First-principles data

Crystal  Symmetry  Case  Theory  Result
Pt2SSe  P-4m2  -3% uniaxial strain along [110]  SG4  cell volume per atom 20 Å3/atom
C54 TiSi2  Fddd  under biaxial strain of -3.6% in the (001) plane  DFT-r2SCAN  lowest Γ-point phonon frequency excluding acoustic modes (imaginary reported as negative) 203.8 cm-1